Simulation summary

Q: What does r²SCAN ΔSCF on HSE06 geometries give for the mean line of the regular Si atoms inside the Si0.75Ge0.25 in a stack of SiO$_2$ on Si$_{0.75}$Ge$_{0.25}$(001) pseudomorphic to Si (remark: one small model of the interface; the alloy is an ordered stand-in)?
A: The core-level Si 2p binding energy (from the valence band maximum of Si0.75Ge0.25, calibrated to one measured line) is 99.53 eV.

Q: What does LDA give for Gd,F-codoped monoclinic HfO$_2$ (P21/c) with Gd on 3.12% of cation sites and F on 1.56% of anion sites (cell and ions relaxed to zero stress, single Hf$_{31}$GdO$_{63}$F SQS cell) (remark: not checked against measurements)?
A: The energy relative to the polar Pca21 phase is -45.1 meV per formula unit.

Q: What does r²SCAN ΔSCF on r²SCAN+rVV10 geometries give for a B atom (bonded to 3 F, and to O of the surface) of intact adsorbed BF3 on bare amorphous InGaZnO$_4$ substrate (coverage 0.86 × 10¹⁴ cm⁻²) (remark: its lab check passed, but had no case like this; one small patch, and a learned potential made the glass)?
A: The core-level B 1s binding energy (from the vacuum level of the adsorbate-free surface, calibrated to one measured line) is 199.85 eV.

Q: What does dielectric-dependent range-separated hybrid r²SCAN give for substitutional O at one Se site next to a vacant Se site in the same Se plane of freestanding single-layer 2H-MoSe$_2$ (remark: a charge is only barely stable)?
A: The most stable charge with Fermi level in mid gap is 0.00 e, the highest stable charge is 1 e and the lowest stable charge is -1 e.

Task: estimate the r²SCAN+rVV10 result for (001)-oriented polar orthorhombic Hf$_{0.5}$Zr$_{0.5}$O$_2$ (space group Pca2_1) between short-circuited titanium-terminated TiN(111) electrodes (t$_{FE}$ = 6 cation layers, ordered cations, B1-TiN strained to the FE lattice, abrupt monodomain model, P vs. cubic fluorite) (remark: not checked against measurements; the film became distorted at an interface).
Answer: mean out-of-plane polar cation-anion offset in the bulk 0.29 Å

Q: What does ωB97M-V/C-PCM//B3LYP-D4 give for the aqueous cleavage of the Si-O bond of Si(OH)2-O in the ring Si(OH)2O(Si(OH)2O)2 (a cluster model of strained SiO2) by water (in pure water, 3 extra waters treated explicitly, associative pathway other than the most favorable one found) (remark: this method missed its lab check)?
A: The Gibbs energy barrier at 25 °C (largest rise from the reactants or any minimum reached first) is 114.3 kJ/mol.

Task: estimate the r²SCAN on r²SCAN+rVV10 geometries result for intact adsorbed SiH2Cl2 on clean RuAl(110) slab (coverage 1.00 × 10¹⁴ cm⁻²) (remark: at best metastable, as a reacted form is lower).
Answer: work function with the adsorbate 3.88 eV

Task: estimate the r²SCAN result for a Zn atom (bonded to 4 O; 3.70 Å from the defect) at an O vacancy holding one H (charge -1; as H on metal; the missing O was bonded to 1 In and 3 Zn; nearest metals Zn at 1.6 Å, Zn at 1.8 Å, In at 2.0 Å, Zn at 2.2 Å and Zn at 3.1 Å) in amorphous In-Ga-Zn oxide (In:Ga:Zn = 5:1:6) (remark: such values missed their lab check; a learned potential made the glass; it may ionize in a larger cell; metals trap two of the electrons, and in HSE06 such forms are almost never as stable as charge +1; the sign means little, as η is near 1).
Answer: quadrupole coupling C_Q of ⁶⁷Zn -18.4 MHz and field-gradient asymmetry η 0.92

Q: What does r²SCAN+rVV10 give for wurtzite-type AlN with zinc substituted on 8.33% and zirconium on 8.33% of the cation sites ((0001) thin film under +3% biaxial strain, one quasirandom Al$_{40}$Zn$_4$Zr$_4$N$_{48}$ supercell) (remark: this method missed its lab check)?
A: The optical permittivity perpendicular to c is 4.77 and the optical permittivity along c is 5.02.

Q: What does CCSD(T)//PBE0-D3(BJ) give for the gas-phase reaction V(CF3)Cl3 → VCl3 + CF3 (remark: the program warned about an electronic state)?
A: The bond dissociation enthalpy at 298 K is 178.9 kJ/mol.

Q: What does GGA-PBEsol give for the band of the bend of AsH bonded to three Ga (12 modes per cell) on GaAs(110) slab with a single H adsorbed on every top-layer As and a single OH on every top-layer Ga (cell covering 1.4 square nanometres)?
A: The harmonic wavenumber (intensity-weighted mean) is 521 cm-1.

Task: estimate the RPBE//rev-vdW-DF2 result for the dissociation of Ti(CH$_3$CH(CH$_2$)CH$_3$)Cl$_3$* into Ti(CH$_3$C(CH$_2$)CH$_3$)Cl$_3$* and H* on Al-terminated Al$_3$Ti(110) (remark: this method puts whole depositions too far uphill).
Answer: reaction energy (each species adsorbed separately) 0.71 eV

Task: estimate the vdW-DF2 result for (3-aminopropyl)triethoxysilane adsorbed on bare RuO2(110) (molecularly adsorbed at 0.85 per nm²) (remark: the same calculation in r2SCAN+rVV10 missed its lab check; at best metastable, as a reacted form is lower in r2SCAN+rVV10).
Answer: adsorption energy (negative if bound) -3.01 eV

Q: What does harmonic transition-state theory on rev-vdW-DF2 give for RhCl(PF₃)₂* + Al* -> Rh(PF₃)₂* + AlCl* on Rh (111) (remark: this method missed its lab check on barriers; a lower minimum than the products' lies just after the saddle)?
A: The log10 of the backward rate constant in s⁻¹ (300 °C, per site at unit coverages) is 6.8.

Task: estimate the scalar-relativistic LDA result for the iodine–tungsten neutral-atom pair in isolation (lowest-energy electronic solution found, vs. two non-interacting atoms) (remark: not checked against measurements).
Answer: interaction energy (0.9 Å apart) 477.5 eV, interaction energy (1 Å apart) 304.8 eV and interaction energy (1.1 Å apart) 197.7 eV

Q: What does r²SCAN give for interstitial Al in cubic diamond (carbon) (remark: the spin is unsure; a lower state may be missing)?
A: The local moment on the Al atom (charge +2, in its PAW sphere) is 0.00 μB, the local moment on the Al atom (charge 0, in its PAW sphere) is 0.02 μB and the local moment on the Al atom (charge -2, in its PAW sphere) is 0.01 μB.

Task: estimate the HSE06 ΔSCF on r²SCAN geometries result for an O atom (neighbours Ga at 1.86 Å (which has 4 O), Ga at 1.92 Å (5 O), In at 2.09 Å (5 O)) in amorphous phase of In-Ga-Zn-O with 1:4:1 cation stoichiometry (non-defective cell, melt-quench realization 2) (remark: not checked against measurements; a learned potential made the glass).
Answer: core-level O 1s binding-energy shift (relative to its element's mean in the defect-free film) 0.31 eV

Q: What does r²SCAN+rVV10//rev-vdW-DF2 give for an adlayer of AlCl on Al/Sc-terminated Al3Sc(111) (1.16 nm² cell) (remark: not checked against measurements; lies above a mixture of thinner and denser layers in rev-vdW-DF2)?
A: The mean adsorption energy per adsorbate (negative if bound) (8.6 per nm²) is -2.39 eV.

Task: estimate the HSE06-D3(BJ)//r²SCAN+rVV10 with a ωB97M-V cluster correction result for the reaction SiH3(g) + H* → SiH4(g) (abstraction by a radical) at a surface Si atom on H-covered Si(110) (cell cross-section 1.25 nm² parallel to the surface) (remark: not checked against measurements).
Answer: reaction energy (from the separated reactants to the separated products) -0.56 eV, reaction energy (from the separated reactants to the adsorbed products, before desorption) -0.76 eV and desorption energy of the gaseous product 0.20 eV

Task: estimate the TASK result for H interstitial near Si$_3$N$_4$ on both polar faces of Al$_{0.25}$Ga$_{0.75}$N (in a-Si$_3$N$_4$, 5.4 Å from the Si$_3$N$_4$/Al$_{0.25}$Ga$_{0.75}$N(000-1) interface (N face, interface 2), bound to 1 N for q = +1 and 1 Si for q = -1) (remark: one site in one model; shallow levels aren't counted).
Answer: stable charge with the Fermi level at the VBM of Al0.25Ga0.75N 1 e and stable charge with the Fermi level at the CBM of Al0.25Ga0.75N -1 e

Task: estimate the HISS result for a vacancy on the Al sublattice in wurtzite aluminium nitride (total spin moment of 2 μB in the +1 charge state and 3 μB in the 0 charge state) (remark: may be a broken-symmetry spin state; such barriers missed their lab check, and real ones can be far lower).
Answer: classical capture barrier from the configuration-coordinate curves (hole capture at charge 0) 0.25 eV and Marcus capture barrier (hole capture at charge 0) 0.36 eV

Task: estimate the DD-r²SCAN result for a vacancy on the N sublattice in wurtzite gallium mononitride [P6$_3$mc, #186] (total spin moment of 0 μB in the +3 charge state and 1 μB in the +2 charge state) (remark: one charge is never the lowest (negative U); such barriers missed their lab check, and real ones can be far lower).
Answer: Marcus capture barrier (electron capture at charge +3) 1.20 eV, classical capture barrier from the configuration-coordinate curves (hole capture at charge +2) 0.01 eV and Marcus capture barrier (hole capture at charge +2) 0.01 eV

Task: estimate the TASK on r²SCAN geometries result for germanium-doped InP (F-43m) with a dopant concentration of 6.1×10²⁰ atoms/cm³ (3.12% of the phosphorus replaced) (periodic doping, neutral charge state, lattice vectors held at pristine r2SCAN+rVV10 values, SOC off) (remark: the same calculation in HSE06 missed its lab check).
Answer: computed change in the band gap on doping (between the host-like band edges) -0.129 eV

Q: What does GGA-PBEsol give for wurtzite-phase ZnO with an uncompensated oxygen vacancy concentration of 6.25% of O sites (no applied stress, Zn$_{48}$O$_{45}$ supercell, polarity inversion in 48 f.u. via the lowest-energy unconstrained route found) (remark: not checked against measurements)?
A: The switching barrier is 55.9 meV per formula unit.

Q: What does ωB97M-V//PBE0-D3(BJ) give for the gas-phase reaction La(Me-amd)3 + H2O → La(OH)(Me-amd)2 + HMe-amd (Me-amd: N,N'-dimethylacetamidinato) (remark: not checked against measurements; the saddle lies below the separated products; the reactants first form a complex; the barrier from the reactants' complex may be much higher)?
A: The activation enthalpy at 298 K (one step, from separated reactants) is -67.0 kJ/mol, the Gibbs energy of activation at 298 K and 1 bar (one step, from separated reactants) is -9 kJ/mol, the Gibbs energy of activation at 500 K and 1 bar (one step, from separated reactants) is 30 kJ/mol and the Gibbs energy of activation at 700 K and 1 bar (one step, from separated reactants) is 69 kJ/mol.

Q: What does HSE06-D3(BJ)//r²SCAN+rVV10 give for the reaction O-[C3H9Si]* + MoO2Cl2 → O-MoOCl2(O[C3H9Si])* at a full inhibitor layer of chlorotrimethylsilane (bound by SiMe3Cl + H* → SiC3H9* + HCl; 2.7 per nm²) on a-Al$_2$O$_3$ (7.2 OH/nm²) (cell footprint 1.11 nm²) (remark: not checked against measurements; one patch of a glass that a learned potential made; the slab has a lower form)?
A: The transition-state energy (relative to the separated reactants) is 0.80 eV, the activation barrier (from the adsorbed state) is 1.53 eV and the reaction energy (from the separated reactants to the adsorbed products) is -0.59 eV.

Task: estimate the r²SCAN+rVV10//rev-vdW-DF2 result for the elementary step Ru(CO)$_3$* + * → Ru(CO)$_2$* + CO* on Ru(0001) (remark: this method puts whole depositions too far uphill).
Answer: reaction energy (each species adsorbed separately) -0.18 eV

Task: estimate the rev-vdW-DF2 result for Nb-doped 2H-MoTe$_2$ monolayer (free-standing) with Nb replacing Mo and a neighbouring adsorbed H atom (remark: the same atoms are lower as another defect; not checked against measurements).
Answer: formation energy when neutral (from bcc Nb, H2 gas and bcc Mo) 0.03 eV

Q: What does RPBE-D3//r²SCAN+rVV10 give for HfCp(NMe2)3 adsorbed on bare α-MoO3(010) (molecularly adsorbed at 0.77 per nm²) (remark: not checked against measurements; the gap nearly closes, so it's sensitive to the cell and method)?
A: The adsorption energy (negative if bound) is -1.07 eV.

Task: estimate the RPBE + dilute-defect thermodynamics with r²SCAN vibrations result for Ca on the Al site in tetragonal Al4 Ca1 [I4/mmm, #139] (Wyckoff multiplicity 4, site symmetry 4mm) (remark: not checked against measurements).
Answer: log10 of the equilibrium concentration per lattice site at 400 °C (stoichiometric crystal) -21.0, log10 of the equilibrium concentration per lattice site at 400 °C (0.2 at.% excess Al) -23.9 and log10 of the equilibrium concentration per lattice site at 400 °C (0.2 at.% excess Ca) -7.9

Q: What does optB88-vdW//rev-vdW-DF2 give for the reaction Me-amd* → CH3NC(CH3)NCH2* + H* on Ni(111) (Me-amd: N,N'-dimethylacetamidinate) (remark: the same calculation in rev-vdW-DF2 missed its lab check)?
A: The activation barrier from the adsorbed reactant is 0.65 eV.

Task: estimate the ωB97X-D3(BJ) result for gaseous W(CO)4(PF3)⁻ (doublet, anion of: tetracarbonyl(trifluorophosphine)tungsten).
Answer: zero-point energy 1.158 eV